r2SCAN meta-GGA predicts that Ru (Fm-3m) (under a constant hydrostatic pressure of 4 GPa, in tension along [100], other stresses relaxed, stress and strain counted from the hydrostatic state) has a distance between the Ru-Ru neighbours that the load stretches most (at 0% tensile strain) of 2.666 Å, a distance between the Ru-Ru neighbours that the load stretches most (at 1% tensile strain) of 2.675 Å, a distance between the Ru-Ru neighbours that the load stretches most (at 2.5% tensile strain) of 2.689 Å and a distance between the Ru-Ru neighbours that the load stretches most (at 5% tensile strain) of 2.714 Å.